According to rev-vdW-DF2, CO2 adsorbed on Ru(0001) precovered with 9.8 CO per nm² (1.02 nm² cell) (remark: this method missed its lab check on clean surfaces) has a chemisorption or physisorption energy (negative if bound) of -0.49 eV.
According to ωB97M-V//r2SCAN+rVV10, PhSH adsorbed on dried amorphous SiO2, with strained, exposed Si and 1.4 free OH per nm² (molecular adsorbate, areal density 0.69 nm⁻²) (remark: the same calculation in r2SCAN+rVV10 missed its lab check; one small patch, and a learned potential made the glass; the surface is metastable, as it has a lower form) has an E_slab+ads − E_slab − E_ads,free of -1.13 eV.
At the DFT-r2SCAN level, an O atom (bonded to 1 In, 1 Ga and 1 Zn; 2.49 Å from the defect) at an O vacancy holding two H (charge +2; as one H on metal and a hydroxyl; the missing O was bonded to 2 In and 1 Zn; nearest metals In at 2.1 Å, Zn at 2.1 Å, In at 2.2 Å, Ga at 2.9 Å and Zn at 3.4 Å) in amorphous InGaZnO4 cooled from the melt at 3 K/ps (remark: not checked against measurements; a learned potential made the glass; without the cell's charged background, about 0.2 eV higher per unit of positive charge; with the core hole its sign may differ) shows an initial-state chemical shift of the O 1s binding energy from its mean in the defect-free film of -0.19 eV and an O 1s BE shift (initial state only, same atom, defective minus pristine) of 0.14 eV.
According to r2SCAN+rVV10, an O atom (in C5H7O2; bonded to C, and to 3 Mo of the surface; one of 2 alike) of reacted acetylacetone (enol) (split into C5H7O2 (on Mo) and H (on Mo)) on Mo(110)-(2×1) with 0.5 ML of O in threefold hollow sites (adsorption density 0.89 nm⁻²) (remark: other products may be lower) has an O–C bond length of 1.31 Å, a shortest O–Mo_surf bond distance of 2.17 Å, a distance from O to the farthest surface Mo atom bonded to it of 2.57 Å and a height relative to the topmost heavy atom of the surface before adsorption of 0.5 Å.